First-principles data

Al$_{2}$GaInSb$_{4}$ (space group Pmm2, No. 25); PET-MAD-S 1.6 (machine-learned potential); formation energy per atom -0.2 eV per atom
GaMn$_{5}$ (space group Cmmm, No. 65); N12; formation energy per atom -0.1 eV per atom